Computed values

compound  case  method  remark  result
the aqueous cleavage of the Si-O bond of Si(CH3)(OH)2-OSiH3 (a cluster model of a low-k organosilicate) by H3PO4  2 further explicit waters, etchant at 1 mol/L, associative path  LC-ωPBE-D3(BJ)/SMD//B3LYP-D4  this method missed its lab check; the change with temperature is unreliable  common logarithm of the transition-state theory (TST) rate per bond per second in 1 molar etchant at 80 °C 0.4; common logarithm of the transition-state theory (TST) rate per bond per second in 1 molar etchant at 160 °C 1.0
rupture of the Si–O linkage of Si(OSiH3)3-OSiH3 (a molecular model of SiO2) on attack by HF together with H3PO4 in water  associative reaction path, 1 M etchant as a preformed complex, 3 added explicit waters  PBE0-D3(BJ)/SMD//B3LYP-D4  this method missed its lab check; the change with temperature is unreliable  log10 of the per-bond transition state theory rate in s⁻¹ at 80 °C with 1 M preformed etchant complex -0.4; log10 of the per-bond transition state theory rate in s⁻¹ at 160 °C with 1 M preformed etchant complex -0.2
F⁻ attack on a Ga(NH2)2(NH3)-NHGa(NH2)2(NH3) cluster representing GaN with Ga–N bond rupture in aqueous medium  explicit solvation by 3 further H2O, 1 mol dm⁻³ etchant, mechanism in which the metal first coordinates the new ligand  r²SCAN-D4/SMD//B3LYP-D4  this method missed its lab check; the change with temperature is unreliable; the metal has fewer neighbors than in many solids, so may react far more easily than its film; the metal may hold too few waters; ωB97M-V's barriers on metals are below measured ones; forms with a further bridge, which can be much lower, were left out  common logarithm of the transition-state theory (TST) rate per bond per second in 1 molar etchant at 80 °C 5.1
the aqueous cleavage of the Si-O bond of Si(OSiH3)3-OH (a cluster model of SiO2) by water (helped by F⁻)  3 further explicit waters, etchant at 1 mol/L, associative path  ωB97M-V/C-PCM//B3LYP-D4  this method missed its lab check; the change with temperature is unreliable  common logarithm of the transition-state theory (TST) rate per bond per second in 1 molar etchant at 80 °C 0.8
Si–H bond oxidation by peracetic acid (PAA) in water for the Si(GeH3)(SiH3)2-H cluster model of SiGe  3 additional explicit water molecules, 1 M etchant, single-step oxidation  PBE0-D3(BJ)/SMD//B3LYP-D4  this method missed its lab check; the change with temperature is unreliable; another saddle is lower in this method  common logarithm of the transition-state theory (TST) rate per bond per second in 1 molar etchant at 80 °C -7.2
reaction in water in which ClO⁻ oxidizes the Ge-H bond of GeH2(SiH3)-H (a molecular model of SiGe)  3 additional explicit water molecules, 1 M etchant, single-step oxidation  LC-ωPBE-D3(BJ)/SMD//B3LYP-D4  this method missed its lab check; the change with temperature is unreliable; B3LYP-D4 and ωB97M-V disagree, so the saddle may be misplaced; only the oxidant's O transfer was searched, and its Cl transfer may be much faster; ωB97M-V's barriers for Ge and SiGe are far above those from measured etch rates  common logarithm of the transition-state theory (TST) rate per bond per second in 1 molar etchant at 80 °C -12.0
cleavage of Ge-O in Ge(OH)3-OH by aqueous H2O2 with retention of its O-O bond  with 3 extra explicit water molecules and 1 M etchant, via an associative route  PBE0-D3(BJ)/SMD//B3LYP-D4  this method missed its lab check; the change with temperature is unreliable  common logarithm of the transition-state theory (TST) rate per bond per second in 1 molar etchant at 80 °C 3.7
aqueous PAA/HF oxidation of the Si-H bond, with Si(SiH3)2(OH)-H as a cluster model of silicon  nonconcerted oxidation, 3 additional explicit H₂O, 1 M preformed etchant complex  ωB97M-V/C-PCM//B3LYP-D4  this method missed its lab check; the change with temperature is unreliable  log10 of the per-bond transition state theory rate in s⁻¹ at 80 °C with 1 M preformed etchant complex -4.6